DFT results

We ran rev-vdW-DF2 on an ordered monolayer of the alkyne C10H18 (R-C≡CH → RCC* + ½ H2, R = octyl) on clean Mo(110) (3.58 molecules/nm², 1 per cell) (remark: not checked against measurements) and found that its energy of reaction per attached molecule starting from the unfunctionalised substrate and the gas (negative if downhill) is -4.09 eV, its SAM formation energy per area vs the unfunctionalized surface and gas-phase precursor (favorable when negative) is -14.6 eV/nm² and its substrate work function before coating is 4.86 eV. We ran BEEF-vdW on rev-vdW-DF2 geometries on an ordered monolayer of the amine C4H11N (R-NH2 → RNH2*, R = butyl) on bare monoclinic HfO2(-111) (2.29 molecules per nm², 1 per cell) (remark: not checked against measurements) and found that its energy of reaction per attached molecule starting from the unfunctionalised substrate and the gas (negative if downhill) is -1.28 eV. When an ordered monolayer of the sulfonic acid C4H10O3S (R-SO3H → RSO3* + H*, R = butyl, H* on a surface anion) on pristine (0001) face of the α polymorph of Al2O3 (3.41 molecules/nm², 2 per cell) is calculated with r2SCAN+rVV10 on rev-vdW-DF2 geometries (remark: not checked against measurements), the energy of reaction per attached molecule starting from the unfunctionalised substrate and the gas (negative if downhill) is -3.31 eV. When an ordered monolayer of the phosphonic acid C10H6F17O3P (R-PO(OH)2 → RPO3* + H2, R = 1H,1H,2H,2H-perfluorodecyl) on clean Cu(111) (2.6 molecules/nm², 1 per cell) is calculated with BEEF-vdW on rev-vdW-DF2 geometries (remark: not checked against measurements), the energy of reaction per attached molecule starting from the unfunctionalised substrate and the gas (negative if downhill) is -0.95 eV and the substrate work function before coating is 4.99 eV. We ran r2SCAN+rVV10 on rev-vdW-DF2 geometries on an ordered monolayer of the sulfonic acid C12H26O3S (R-SO3H → RSO3* + ½ H2, R = dodecyl) on clean Ru(0001) (3.97 molecules/nm², 1 per cell) (remark: not checked against measurements) and found that its energy of reaction per attached molecule starting from the unfunctionalised substrate and the gas (negative if downhill) is -3.03 eV and its substrate work function before coating is 5.17 eV. We ran BEEF-vdW on rev-vdW-DF2 geometries on an ordered monolayer of the phosphonic acid C11H23O3P (R-PO(OH)2 → RPO3H* + ½ H2, R = undec-10-enyl) on clean Co(0001) (3.81 molecules/nm², 1 per cell) (remark: not checked against measurements) and found that its energy of reaction per attached molecule starting from the unfunctionalised substrate and the gas (negative if downhill) is -1.62 eV and its substrate work function before coating is 5.14 eV. When an ordered monolayer of the amine C6H7N (R-NH2 → RNH2*, R = phenyl) on clean (111) facet of Cu2O (3.23 molecules/nm², 1 per cell) is calculated with r2SCAN+rVV10 on rev-vdW-DF2 geometries (remark: not checked against measurements; a non-stoichiometric surface may be more stable; includes a rearrangement of the surface), the energy of reaction per attached molecule starting from the unfunctionalised substrate and the gas (negative if downhill) is -1.85 eV. We ran rev-vdW-DF2 on an ordered monolayer of the alkene C6H12 (Si-H* + R-CH=CH2 → Si-CH2CH2R*, R = butyl) on dimerized Si(100)-(2×1) with each dimer atom's dangling bond saturated by one H (3.38 molecules/nm², 2 per cell) (remark: not checked against measurements) and found that its energy of reaction per attached molecule starting from the unfunctionalised substrate and the gas (negative if downhill) is -1.71 eV and its SAM formation energy per area vs the unfunctionalized surface and gas-phase precursor (favorable when negative) is -5.8 eV/nm². When an ordered monolayer of the carboxylic acid C5H10O2 (R-COOH → RCOO* + ½ H2, R = butyl) on clean Ta(110) (3.72 molecules/nm², 2 per cell) is calculated with optB88-vdW on rev-vdW-DF2 geometries (remark: not checked against measurements; a carboxylate has bent over, and binds through its carbon too), the energy of reaction per attached molecule starting from the unfunctionalised substrate and the gas (negative if downhill) is -3.33 eV. When an ordered monolayer of the silanetriol C12H28O3Si (O-H* + R-Si(OH)3 → O-Si(OH)2R* + H2O, R = dodecyl) on α-cristobalite SiO2(101) with 4.9 single silanols per nm² (4.9 molecules per nm², 2 per cell) is calculated with rev-vdW-DF2 (remark: not checked against measurements; the silanes aren't cross-linked), the energy of reaction per attached molecule starting from the unfunctionalised substrate and the gas (negative if downhill) is -1.57 eV and the SAM formation energy per area vs the unfunctionalized surface and gas-phase precursor (favorable when negative) is -7.7 eV/nm². When an ordered monolayer of the carboxylic acid C12H24O2 (R-COOH → RCOO* + H*, R = undecyl, H* on a surface anion) on TiO2 (anatase, (101) surface, no adsorbates) (3.45 molecules/nm², 2 per cell) is calculated with rev-vdW-DF2 (remark: not checked against measurements), the energy of reaction per attached molecule starting from the unfunctionalised substrate and the gas (negative if downhill) is -2.08 eV and the SAM formation energy per area vs the unfunctionalized surface and gas-phase precursor (favorable when negative) is -7.2 eV/nm². When an ordered monolayer of the alkyne C8H6 (R-C≡CH → RCC* + ½ H2, R = phenyl) on clean W(110) (4.04 molecules/nm², 2 per cell) is calculated with BEEF-vdW on rev-vdW-DF2 geometries (remark: not checked against measurements), the energy of reaction per attached molecule starting from the unfunctionalised substrate and the gas (negative if downhill) is -3.53 eV and the substrate work function before coating is 5.07 eV. We ran optB88-vdW on rev-vdW-DF2 geometries on an ordered monolayer of the amine C4H11N (R-NH2 → RNH2*, R = butyl) on pristine m-ZrO2(-111) (4.51 molecules/nm², 2 per cell) (remark: not checked against measurements) and found that its energy of reaction per attached molecule starting from the unfunctionalised substrate and the gas (negative if downhill) is -1.48 eV. When an ordered monolayer of the thiol C18H38S (R-SH → RS* + ½ H2, R = octadecyl) on clean Rh(111) (4.02 molecules/nm², 1 per cell) is calculated with r2SCAN+rVV10 on rev-vdW-DF2 geometries (remark: not checked against measurements), the energy of reaction per attached molecule starting from the unfunctionalised substrate and the gas (negative if downhill) is -3.74 eV and the substrate work function before coating is 5.24 eV. When an ordered monolayer of the thiol C4H10S (R-SH → RS* + ½ H2, R = butyl) on bare Ag(111) (5.56 molecules per nm², 2 per cell) is calculated with rev-vdW-DF2 (remark: not checked against measurements; without the metal adatoms that real thiolates bind), the energy of reaction per attached molecule starting from the unfunctionalised substrate and the gas (negative if downhill) is -0.92 eV and the SAM formation energy per area vs the unfunctionalized surface and gas-phase precursor (favorable when negative) is -5.1 eV/nm². When an ordered monolayer of the alcohol C12H26O (R-OH → RO* + H*, R = dodecyl, H* on a surface anion) on pristine m-WO3(001) (1.84 molecules/nm², 1 per cell) is calculated with optB88-vdW on rev-vdW-DF2 geometries (remark: not checked against measurements; protons moved, so the layer isn't quite the equation's product), the energy of reaction per attached molecule starting from the unfunctionalised substrate and the gas (negative if downhill) is -2.42 eV.